{"compound": "the reaction Cu(cyclo[CCHCHCHCH])* → Cu* + cyclo[CCHCHCHCH]* on Al/Cu-terminated η2-CuAl(001) (axes b < c < a)", "method": "rev-vdW-DF2", "Cu–C distance in the transition state, breaking bond [Å]": 2.69, "absolute value of the transition-state imaginary frequency, frozen slab [1/cm]": 30, "net adsorbate charge at the transition state from Bader analysis [e]": -1.74, "ZPE correction to the forward barrier [eV]": -0.05}